Computed values

Calculations on ZnCdGePbAs4 (C2) with HSE06 yield a calculated E_gap of 0.0 eV. Calculations on Au2AgZn (P4/mmm) with GGA-PBEsol yield an electronic density of states near the Fermi level (within about 0.2 eV) of 0.269 states/eV per atom, an average electron speed at the Fermi level of 10.61 10⁵ m/s, a Hill-averaged shear modulus G_H of 24.65 GPa, a VRH-averaged elastic modulus E of 69.96 GPa, a C11 of 157.4 GPa and a C12 of 130.6 GPa. With HSE06, we obtain for neutral V_Zn (site 2 of 3) in Zn6S5Te (C2) (calculated in a cell of 36 atoms) a calculated largest energy gap near the Fermi level of 2.795 eV and a calculated energy gap between occupied and unoccupied states of 0.000 eV. Calculations on neutral Ar_i in SrCu3O4 (P4/mmm) (calculated in a cell of 32 atoms) with r²SCAN yield a largest atomic shift in the host crystal of 0.701 Å. With GGA-PBEsol, we obtain for Hf12In3Ga (P4/mmm) an electronic density of states near the Fermi level (within about 0.4 eV) of 0.795 states/eV per atom. Calculations on a neutral Ga vacancy in Mn6FeGaN2 (Fm-3m) (40-atom cell) with HSE06 yield a net μ_spin per cell of 99.98 Bohr magnetons and a maximum local spin moment of 3.539 Bohr magnetons. Calculations on a sheet of AsP3 (Cm) (1 layer) with LDA (remark: doubtful) yield an IP of 6.2 eV. With r²SCAN, we obtain for the (11-20) surface of KHS (R3m) (7.4 Å film) a surface energy σ of 0.2 J/m².